DFT results

Compound	Case	Functional	Remark	¹⁷O C_Q [MHz]
amorphous In-Ga-Zn oxide (In:Ga:Zn = 3:1:1)	O atom (bonded to 2 In and 2 Zn; 3.83 Å from the defect) at interstitial H (charge -1; as H on metal; nearest metals Ga at 1.7 Å, In at 1.8 Å, Zn at 2.7 Å, In at 3.2 Å and In at 3.3 Å)	HSE06 on r2SCAN geometries	such values missed their lab check; a learned potential made the glass; usually not the lowest form at this charge	4.43